Calculated properties

Cd2SiTe4 (I-4) by vdW-DF3-opt2 => density 5.63 g/cm³, energy above competing phases -3 meV/atom
Tl2VF5 (P4/mmm) by r2SCAN => density 6.07 g/cm³, energy above competing phases 21 meV/atom